Calculated properties

V$_2$OF$_5$ in P1 by r²SCAN+U shifted to the HSE06 gap -> n (λ = 589 nm, E at 6° to b) 1.72, principal refractive index at 589 nm (46° from a) 1.95, refractive index n for 589 nm light polarised at 37° to the c axis 2.14
U$_2$PuO$_6$ in Immm by r²SCAN+U shifted to the HSE06 gap -> n (E ∥ a, λ = 589 nm) 2.45, n$_b$(589 nm) 2.13, c-axis refractive index at 589 nm 2.00
Cs$_2$Gd$_6$N$_2$Te$_7$ in C2/m by r²SCAN+rVV10 shifted to the HSE06 gap -> n$_b$(589 nm) 2.72, index of refraction at 589 nm approximately perpendicular to the bc-plane 2.79, refractive index n for 589 nm light polarised at 6° to the c axis 2.89
Ca$_3$AlP$_3$ in Cmce by r²SCAN shifted to the HSE06 gap -> n (E ∥ a, λ = 589 nm) 3.18, n$_b$(589 nm) 3.06, c-axis refractive index at 589 nm 3.13
Rb$_2$LiCuCl$_4$ in Fddd by r²SCAN+rVV10 shifted to the HSE06 gap -> n (E ∥ a, λ = 589 nm) 1.67, n$_b$(589 nm) 1.67, c-axis refractive index at 589 nm 1.66
HoTmAg2Te4 in Cmm2 by r²SCAN+rVV10 shifted to the HSE06 gap -> n (E ∥ a, λ = 589 nm) 3.76, n$_b$(589 nm) 3.76, c-axis refractive index at 589 nm 3.70
BaSrLaBiO6 in P-1 by r²SCAN shifted to the HSE06 gap -> refractive index n for 589 nm light polarised at 12° to the c axis 2.06, n (λ = 589 nm, E at 33° to b) 2.07, principal refractive index at 589 nm (34° from a) 2.08
Nd$_3$Ti$_4$O$_{12}$ in Pnma by r²SCAN+U shifted to the HSE06 gap -> n (E ∥ a, λ = 589 nm) 1.04, n$_b$(589 nm) 2.33, c-axis refractive index at 589 nm 2.25
CuSnSbO$_6$ in P4$_2$nm by r²SCAN shifted to the HSE06 gap -> refractive index for 589 nm light polarised normal to the c axis 2.77, c-axis refractive index at 589 nm 2.65
NaTlHgF$_6$ in P4$_2$nm by r²SCAN shifted to the HSE06 gap -> refractive index for 589 nm light polarised normal to the c axis 1.60, c-axis refractive index at 589 nm 1.63
K2MoBr4F2 in Fmmm by r²SCAN+U+rVV10 shifted to the HSE06 gap -> n (E ∥ a, λ = 589 nm) 1.79, n$_b$(589 nm) 2.06, c-axis refractive index at 589 nm 1.97
KBaPdH$_3$ in P6$_3$/mmc by r²SCAN shifted to the HSE06 gap -> refractive index for 589 nm light polarised normal to the c axis 2.37, c-axis refractive index at 589 nm 2.64
C$_{26}$H$_{34}$N$_4$O$_{10}$ in P$\bar{1}$ by r²SCAN+rVV10 shifted to the HSE06 gap -> principal refractive index at 589 nm (16° from a) 1.63, refractive index n for 589 nm light polarised at 30° to the c axis 1.78, n (λ = 589 nm, E at 21° to b) 2.00
CsNa$_2$SbBr$_6$ in R3 by r²SCAN+rVV10 shifted to the HSE06 gap -> refractive index for 589 nm light polarised normal to the c axis 2.06, c-axis refractive index at 589 nm 2.05
HfZrS$_4$ in C2/m by r²SCAN+rVV10 shifted to the HSE06 gap -> refractive index at 589 nm normal to the bc plane 2.77, n$_b$(589 nm) 3.39, c-axis refractive index at 589 nm 3.40
Sr$_2$MgSb$_2$ in Cmc2$_1$ by r²SCAN+rVV10 shifted to the HSE06 gap -> n (E ∥ a, λ = 589 nm) 3.60, n$_b$(589 nm) 3.60, c-axis refractive index at 589 nm 3.54
Ba$_5$SiBi$_2$ in Pnma by r²SCAN shifted to the HSE06 gap + SOC -> n (E ∥ a, λ = 589 nm) 3.46, n$_b$(589 nm) 3.00, c-axis refractive index at 589 nm 3.14
RbFeMo2O8 in P-3m1 by r²SCAN+U shifted to the HSE06 gap -> refractive index for 589 nm light polarised normal to the c axis 1.95, c-axis refractive index at 589 nm 1.96
CaO$_2$ in C2/c by r²SCAN shifted to the HSE06 gap -> index of refraction at 589 nm almost perpendicular to the ab-plane 1.68, n$_b$(589 nm) 1.73, principal refractive index at 589 nm (3° from a) 1.88 [experiment: CaO2 (tetragonal, I4/mmm): refractive index 1.895 (at 589 nm)]
Cs$_2$TiF$_7$ in C2/c by r²SCAN shifted to the HSE06 gap -> refractive index n for 589 nm light polarised at 59° to the c axis 1.59, n$_b$(589 nm) 2.15, principal refractive index at 589 nm (17° from a) 3.91
K2BaCd2Te4 in C2/m by r²SCAN+rVV10 shifted to the HSE06 gap -> principal refractive index at 589 nm (4° from a) 2.62, n$_b$(589 nm) 2.68, index of refraction at 589 nm almost perpendicular to the ab-plane 2.84
Cs2MoBrCl6 in P-1 by r²SCAN+U+rVV10 shifted to the HSE06 gap -> n (λ = 589 nm, E at 31° to b) 2.06, principal refractive index at 589 nm (27° from a) 2.14, refractive index n for 589 nm light polarised at 43° to the c axis 2.23
Ba2GeSe4 in P21/m by r²SCAN+rVV10 shifted to the HSE06 gap -> index of refraction at 589 nm approximately perpendicular to the bc-plane 2.50, refractive index n for 589 nm light polarised at 3° to the c axis 2.56, n$_b$(589 nm) 2.59
RbPuCl$_6$ in P$\bar{3}$1c by r²SCAN+rVV10 shifted to the HSE06 gap -> refractive index for 589 nm light polarised normal to the c axis 1.97, c-axis refractive index at 589 nm 1.95